According to r²SCAN with HSE06's shift, amorphous Ta78Ge22 oxide (remark: a learned potential made the glass) has a computed E_Tauc of 4.714 eV and an index of refraction at 633 nm of 2.016.
According to r²SCAN+rVV10, glassy Se₄₉Ge₃₀As₂₁ (remark: a learned potential made the glass) has an average Born dynamical charge of arsenic of 0.43 e, an average Born dynamical charge of germanium of 2.23 e and an average Born dynamical charge of selenium of -1.52 e.
At the r²SCAN+rVV10 level, glassy Ta₂O₅-TiO₂ (30.5 mol% TiO₂, balance Ta₂O₅) (remark: a learned potential made the glass) shows a harmonic specific heat at 500 K of 0.381 J g⁻¹ K⁻¹ and a harmonic specific heat at 600 K of 0.395 J g⁻¹ K⁻¹.
According to r²SCAN+rVV10, glassy Ta₂O₅-ZrO₂-HfO₂-SiO₂ (29.8 mol% HfO₂, 19 mol% Ta₂O₅ and 14.3 mol% SiO₂, balance ZrO₂) (remark: a learned potential made the glass; this method failed its lab check; its conductivities tend to be low) has an Allen-Feldman thermal conductivity at 600 K of 0.859 W/mK.
At the r²SCAN+rVV10 level, amorphous Ta52Si33Nb15 oxide (remark: a learned potential made the glass) shows a Cahill-Pohl minimum thermal conductivity at 300 K of 0.76 W/mK, a high-temperature amorphous limit of thermal conductivity (Cahill–Pohl) of 0.81 W/mK, a longitudinal sound speed c_L of 4.04 km/s and a shear sound velocity of 2.35 km/s.
According to r²SCAN+rVV10, glassy SnO₂-SiO₂-In₂O₃ (24 mol% SiO₂ and 4.2 mol% In₂O₃, balance SnO₂) (remark: a learned potential made the glass; this method failed its lab check; its conductivities tend to be low) has an Allen-Feldman thermal conductivity at 100 K of 0.366 W/mK, an Allen-Feldman thermal conductivity at 150 K of 0.478 W/mK, an Allen-Feldman thermal conductivity at 200 K of 0.554 W/mK, an Allen-Feldman thermal conductivity at 250 K of 0.607 W/mK, an Allen-Feldman thermal conductivity at 400 K of 0.692 W/mK and an Allen-Feldman thermal conductivity at 500 K of 0.719 W/mK.
According to r²SCAN with HSE06's shift, glassy ZrO₂-TiO₂-Ga₂O₃-Al₂O₃ (24.9 mol% TiO₂, 9.5 mol% Ga₂O₃ and 8.9 mol% Al₂O₃, balance ZrO₂) (remark: a learned potential made the glass) has a computed E_Tauc of 4.354 eV and an index of refraction at 633 nm of 2.115.
According to r²SCAN+rVV10, glassy Si₆₂H₂₄N₇O₇ (2.322 g/cc) (remark: a learned potential made the glass) has a harmonic specific heat at 500 K of 0.998 J g⁻¹ K⁻¹ and a harmonic specific heat at 600 K of 1.05 J g⁻¹ K⁻¹.